[DFT (r2SCAN)] PrW4C4 (space group I4/m) (remark: 4f levels left out): theoretical bandgap energy = 0.00 eV
[DFT (PBE)] Pd2Ag5Cd (space group I4/mmm): theoretical bandgap energy = 0.00 eV